Calculated properties

At the AM05 level, Sr3VAsO8 (R3m, no. 160) shows an E_f of -2.63 eV atom⁻¹. At the HSE06+D3(BJ) level, BiAsSe3 (R3m) shows an E_f of -0.22 eV atom⁻¹. At the OFR2 level, CoNiGe2Si2 (R-3m, no. 166) (remark: doubtful: it includes the strain energy of another functional's geometry) shows an E_f of -0.29 eV atom⁻¹. According to r2SCAN, Pb3CdSe4 (R-3m, no. 166) has an E_f of -0.67 eV atom⁻¹. At the r2SCAN-L level, LaRu2Zn2C (P4/mmm, no. 123) (remark: doubtful: it includes the strain energy of another functional's geometry) shows an E_f of -0.34 eV atom⁻¹. According to PBEsol, In5P4As (I-4m2, no. 119) has an E_f of -0.20 eV atom⁻¹. At the PBEsol level, CGe3 (P-4m2, no. 115) shows an E_f of 0.53 eV atom⁻¹. According to r2SCAN, Ta4NbCN4 (P3m1) has an E_f of -1.14 eV atom⁻¹.